According to PBEsol on HSE06 geometries, Ca_{Ga}-Zn_{Ga} in wurtzite GaN (P63mc, No. 186) (charge -1, spin 1/2, about Cs symmetry, nucleus: Ga with 4 N at 1.91 to 1.96 Å, 3.42 Å from the atom with the most spin, mean of 2 alike) (remark: the isotropic part lacks core polarization) has an isotropic hyperfine parameter a(⁶⁹Ga) of -12.9 MHz and a Ga-69 dipolar hyperfine constant A_dip (A∥ = A_iso + 2A_dip) of 0.39 MHz.